Computed values

crystal	symmetry	functional	remark	calculated E$_{gap}$ [eV]	experiment
monoclinic silicon(IV) selenide	P2$_1$/c	r²SCAN	-	2.55	SiSe2 (phase not stated): band gap = 2.4 eV
LiNiAlBr6	P312	HSE06	-	3.59	-
cubic Er$_3$Cu$_3$Sb$_4$	I$\bar{4}$3d	HSE06	4f levels left out	0.66	-
ThScSi3Cl	Cmcm	r²SCAN	-	0.00	-